DFT results

At the HSE level, monoclinic LaYOSe2 (P21/m, no. 11) shows a calculated smallest direct band-gap energy Eg,dir of 2.65 eV. At the r2SCANh level, tetragonal ordered Mg0.5Cd0.5S (I-42d, no. 122) shows a calculated smallest direct band-gap energy Eg,dir of 3.31 eV, a density of 3.49 g/cm^3 and an energy relative to competing phases of 16 meV/atom. At the r²SCAN level, MgAu2O4 (P-42c) shows a calculated smallest direct band-gap energy Eg,dir of 1.67 eV. According to r2SCANh, monoclinic Li7N2Cl (Cm, no. 8) has a calculated smallest direct band-gap energy Eg,dir of 2.96 eV, a density of 1.49 g/cm^3 and an energy relative to competing phases of 64 meV/atom. At the r2SCANh level, Si2SeS3 (Cm) shows a calculated smallest direct band-gap energy Eg,dir of 4.03 eV, a density of 2.26 g/cm^3 and an energy relative to competing phases of 2 meV/atom. According to GGA-PBE, triclinic Cu2Mn5O12 (P-1, no. 2) has a calculated smallest direct band-gap energy Eg,dir of 0.31 eV. At the r²SCAN level, monoclinic CsAgAu2Te2 (C2/m, no. 12) shows a calculated smallest direct band-gap energy Eg,dir of 2.13 eV. At the HSE level, monoclinic LiAsSeS (Cc, no. 9) shows a calculated smallest direct band-gap energy Eg,dir of 1.09 eV. According to HSEsol, monoclinic Al2TeS2 (Cc, no. 9) has a calculated smallest direct band-gap energy Eg,dir of 2.35 eV, a density of 3.33 g/cm^3 and an energy relative to competing phases of 74 meV/atom. According to HSE, monoclinic Li2SiP2 (Cc, no. 9) has a calculated smallest direct band-gap energy Eg,dir of 2.37 eV and a density of 2.02 g/cm^3. At the r2SCAN+U level, triclinic Cs3NiO2(O2)2 (P-1, no. 2) shows a calculated smallest direct band-gap energy Eg,dir of 0.71 eV. At the HSE level, Li2Al2SeSCl4 (P2/c) shows a calculated smallest direct band-gap energy Eg,dir of 5.51 eV. According to r2SCAN+U, RbMnF4 (P4/mmm) has a calculated smallest direct band-gap energy Eg,dir of 2.04 eV. According to r2SCAN+rVV10, rhombohedral RbBiSnSe3 (R3m, no. 160) has a calculated smallest direct band-gap energy Eg,dir of 0.82 eV. At the GGA-PBE level, tetragonal CaBeSiO4 (I-4, no. 82) shows a calculated smallest direct band-gap energy Eg,dir of 5.60 eV. According to r2SCAN+U+rVV10, cubic CsFeTiO4 (F-43m, no. 216) has a calculated smallest direct band-gap energy Eg,dir of 3.42 eV.